1. Si(100)-(2×1)-H phase with all dimers doubly occupied as H–Si–Si–H, band of the Si-Cl stretch of Cl bonded to Si (mixed with the Si-Si stretch of Si bonded to three Cl and Si; one mode per cell) at the reacting site after the step Si-H* + SiCl4 → Si-SiCl3* + HCl, computational cell 1.2 nm² in area: r²SCAN+rVV10 (remark: the product may have lower forms) harmonic vibrational frequency 553 1/cm, harmonic band position after H → D exchange 553 1/cm
2. TiO2 in the anatase structure with Ti-site substitution of 1 Si per 8 f.u., film with -2% equibiaxial strain in the (001) plane, P-42m symmetry, undistorted anatase axes ordered a ≤ b: DFT (PBEsol) (remark: the same calculation in r2SCAN+rVV10 missed its lab check; r2SCAN+rVV10 missed a lab check of how strain shifts anatase's soft mode) soft phonon frequency for polarization along a 268 1/cm, soft TO mode frequency for E ∥ b 268 1/cm, frequency of the c-polarised soft phonon 233 1/cm, relative contribution of the soft mode to the lattice dielectric constant along a 0.23, ratio of the soft-mode dielectric strength to the ionic permittivity along b 0.23, soft-mode share of the c-axis lattice permittivity 0.11
3. amorphous In-Ga-Zn oxide (In:Ga:Zn = 2:2:1), O atom (bonded to 2 In and 1 Ga; to 3 In and 1 Ga without the defect; 3.66 Å from the defect) at interstitial H (charge +1; as a hydroxyl; nearest metals In at 2.3 Å, Ga at 2.6 Å, In at 2.6 Å, In at 2.7 Å and Ga at 2.9 Å): r2SCAN meta-GGA (remark: not checked against measurements; a learned potential made the glass; without the cell's charged background, about 0.2 eV higher per unit of positive charge; with the core hole its sign may differ) initial-state chemical shift of the O 1s binding energy from its mean in the defect-free film 0.03 eV, O 1s binding energy shift in the initial-state approximation, relative to the same atom without the defect -0.02 eV
4. wurtzite CoO(0001) with 5.7 bridging OH per nm² (a model of native cobalt oxide), (dimethylamino)trimethylsilane adsorbed, supercell area 1.40 nm², p_gas = 10 Pa: transition-state theory on optB88-vdW//r²SCAN+rVV10 (remark: not checked against measurements; this method nearly closes the oxide's gap) log10(θ) at adsorption-desorption equilibrium for the intact molecule, 250 °C, reactions ignored -5.8
5. Al(CH3)F2* dissociation into AlF2* and CH3* on the Al/Co-terminated CoAl(110) surface: harmonic transition-state theory on RPBE//rev-vdW-DF2 (remark: no saddle, as the path falls straight to the products) log10 kf(200 °C) in s⁻¹ 8.2, log10 kf(300 °C) in s⁻¹ 8.8, log10 kf(400 °C) in s⁻¹ 9.3, log10 of the backward rate constant in site⁻¹ s⁻¹ at 300 °C and unit coverages 7.7, reactive sticking coefficient at 300 °C (log10) -0.9
6. V_O near the a-Al2O3/a-SiO2 interface, 5.2 Å into the amorphous Al2O3 from interface 1, total charge +1, reaction: H in the O vacancy → the vacancy + H on a nearby anion: HSE06 hybrid DFT (remark: one path at one site in one model; the products have a lower arrangement; not checked against measurements) activation energy of the reverse reaction 0.38 eV, energy change of the reaction (products minus reactants) 2.80 eV
7. amorphous indium-gallium oxide (1:1 In:Ga), In atom (neighbours O at 2.07, 2.10, 2.15, 2.21 and 2.21 Å; nearest metal Ga at 3.15 Å; 2.45 Å from the defect) at an O vacancy (charge +1; the missing O was bonded to 3 In and 1 Ga; nearest metals Ga at 2.1 Å, In at 2.1 Å, In at 2.3 Å, In at 2.5 Å and Ga at 3.3 Å): LAK on r²SCAN geometries (remark: a learned potential made the glass; this form is never the stable one in HSE06) s-orbital spin population in the atom's PAW sphere 0.005 electrons, p component of the local spin magnetization in the PAW sphere -0.001 electrons, d contribution to the atomic spin moment inside the PAW sphere 0.001 electrons
8. clean Mo(110), C atom (bonded to H and 2 N, and to Mo of the surface) of intact adsorbed imidazole, adsorbed at a surface density of 0.89 × 10¹⁴ per cm²: r²SCAN+rVV10 bond length d(C-H) 1.10 Å, minimum C–N bond length 1.45 Å, length of the longest carbon–nitrogen bond 1.50 Å, C(adsorbate)-Mo(surface) bond distance 2.22 Å, height above the topmost non-hydrogen atom of the adsorbate-free surface 1.9 Å
9. Al_Hf in free-standing monolayer 1T-HfS2: HSE06 hybrid DFT thermodynamically stable charge state with the Fermi level at mid-gap -1 e, stable charge state, max. 1 e, minimum stable charge state -1 e
10. α-Al2O3 (0001), clean surface, reaction Al* + TaF5(g) → [1 Ta in Al's place, with 2 F adsorbed]* + AlF3(g) at a top Al atom (originally bonded to 3 O), periodic surface cell, 1.37 nm² in area: RPBE//r²SCAN+rVV10 (remark: not checked against measurements) calculated reaction energy of the conversion reaction -1.61 eV
11. h-boron nitride (#194), point defect Si_B: G₀W₀@r²SCAN + r²SCAN+rVV10 relaxation energies (remark: a charge may not be stable; the host's gap may be too narrow; not converged with the cell's size; not checked against measurements) (0/+1) charge transition level above the VBM 4.06 eV, (-1/0) charge transition level above the VBM 3.91 eV; vs expt.: BN (h-BN, P63/mmc): defect level below the conduction band 1.2 eV (film, for Si, donor, approximate, measured above 700 K, temperature-dependent resistivity)
12. wz-Al0.75Sc0.25N:Ca,Hf with 4.17% Ca and 4.17% Hf as percentages of all cation sites, no applied stress, one SQS realization with cell contents Al32Sc12Hf2Ca2N48, uniformly poled (one domain): r²SCAN+rVV10 (remark: not checked against measurements) stiffness matrix element C11 300 GPa, stiffness matrix element C12 149 GPa, stiffness matrix element C13 129 GPa, stiffness matrix element C33 228 GPa, stiffness matrix element C44 97 GPa
13. hydrogenated amorphous silicon nitride (a-SiN:H, 20 at.% H, Si44N62H26 supercell), one Ar atom: r²SCAN+rVV10 (remark: not checked against measurements; the glass is a bond-switching model) median permeation barrier over 5 cells (highest point on the lowest-barrier path through the glass, relative to the free gas) 3.18 eV, permeation barrier including zero-point energy, from the gas phase to the top of the easiest path through the glass (median over 5 cells) 3.22 eV, median diffusion barrier over 5 cells (highest point on the lowest-barrier path through the glass, relative to the lowest-energy site) 2.76 eV, ZPE-corrected diffusion barrier (highest point on the lowest-barrier path through the glass, relative to the most stable site, median of 5 cells) 2.77 eV
14. an O vacancy in amorphous In-Ga-Zn oxide (In:Ga:Zn = 1:2:1), 171-atom sample no. 1: DD-PBE0 (remark: a learned potential made the glass; not checked against measurements) CTL (+2/0) depth from the CBM, most stable site at each charge 0.27 eV
15. silylation channel of the gas-phase ScCl3 + Si2H6 reaction leading to Sc(SiH3)Cl2 + SiH3Cl: transition-state theory with Eckart tunneling on CCSD(T)//ωB97X-D3(BJ) (remark: not checked against measurements; its basis overbinds saddles with such heavy atoms, so the barrier is probably too low) base-10 logarithm of the limiting high-pressure rate constant k∞ in cm³ molecule⁻¹ s⁻¹ at 100 °C -28.4, base-10 logarithm of the limiting high-pressure rate constant k∞ in cm³ molecule⁻¹ s⁻¹ at 200 °C -25.3, base-10 logarithm of the limiting high-pressure rate constant k∞ in cm³ molecule⁻¹ s⁻¹ at 300 °C -23.4, base-10 logarithm of the limiting high-pressure rate constant k∞ in cm³ molecule⁻¹ s⁻¹ at 400 °C -22.0
16. restructured amorphous InGaZnO4 bearing OH groups, of which 6.9 per nm² have been replaced with fluorine, removal of one surface atom as GaF3(g), periodic surface cell, 1.16 nm² in area: RPBE//r²SCAN+rVV10 (remark: not checked against measurements; an upper bound; one patch of a glass that a learned potential made) removal energy of the most easily removed site found, with surface species providing any ligands 4.35 eV